Simulation summary

Zn3Al2S5Se [R3, rhombohedral] was studied in MACE-MPA-0 (machine-learned potential), where its shear modulus (VRH average) equals 25.65 GPa, its Hill Young's modulus EH equals 65.70 GPa, its elastic tensor component C11 equals 81.45 GPa, its elastic tensor component C12 equals 34.44 GPa, its elastic tensor component C13 equals 28.01 GPa and its elastic tensor component C33 equals 106.9 GPa.
silver copper gallium arsenide (Ag4CuGaAs) [P4/mmm, tetragonal] was studied in SevenNet-0 (machine-learned potential) (remark: doubtful: it relaxed to a cell whose proportions differ from the given one's by over 8%), where its shear modulus (VRH average) equals 15.24 GPa, its Hill Young's modulus EH equals 42.94 GPa, its elastic tensor component C11 equals 99.56 GPa, its elastic tensor component C12 equals 63.01 GPa, its elastic tensor component C13 equals 73.70 GPa and its elastic tensor component C33 equals 88.54 GPa.